First-principles data

With r²SCAN, we obtain for the (11-20) facet of AgBaPdZn (R3m) (4.5-Å-thick slab) (remark: doubtful) a workfunction of 3.29 eV.
With GGA-PBEsol, we obtain for the (001) facet of ScTi3 (Cmcm) (9.3-Å-thick slab) a workfunction of 4.06 eV.